Computed values

1. hexagonal Ga3MnHf2 (No. 194): r2SCAN EFG tensor eigenvalue Vzz for Hf 2.40 ×10²¹ V/m², EFG asymmetry (Hf) 0.46, Hf NQCC (absolute value) 195 MHz, frequency of the uppermost Hf NQR line 41.0 MHz, EFG tensor eigenvalue Vzz for Mn 0.89 ×10²¹ V/m², EFG asymmetry (Mn) 0.74
2. NiBSe3 (C2/m): r2SCAN+rVV10 modulus of rigidity 24.9 GPa, E-modulus 63.9 GPa, Poisson's ratio ν 0.28, calculated density 5.65 g/cm³, bulk modulus under hydrostatic loading 33.3 GPa, AU 12
3. Ba3Ce2O6 (C2/m): r2SCAN+U oxygen 2p occupation number per atom 5.0, oxygen 2p band centre (filled states only, valence band top at zero) -4.10 eV
4. tetragonal PbAtF (No. 129): r2SCAN+rVV10 electron mass m* in the basal (ab) plane 0.27 m0, effective mass of electrons along the crystallographic c axis 1.3 m0
5. tetragonal FeMnCaC2 (No. 119): r2SCAN Mn magnetic moment 1.82 μ_B, Fe magnetic moment 0.81 μ_B, C magnetic moment -0.11 μ_B
6. monoclinic Cu5Pd2La4 (No. 10): r2SCAN 450 nm reflectance 46 %, 550 nm reflectance 49 %, 633 nm reflectance 55 %, 650 nm reflectance 56 %
7. monoclinic B3AsO6 (No. 15): r2SCAN CBM effective mass 1.90 m0
8. tetragonal ZnPt5Ni2Y2 (No. 127): r2SCAN plasma energy 2.92 eV, root mean square (RMS) electron velocity on the Fermi surface 3.10 ×10⁵ m/s, bulk resistivity × electron mean free path 20.1 ×10⁻¹⁶ Ω m², min. plasma freq. 2.87 eV, largest principal value of ωp 3.03 eV, electrical resistivity times electron mean free path (ρ·λ) for transport along the best axis 18.6 ×10⁻¹⁶ Ω m²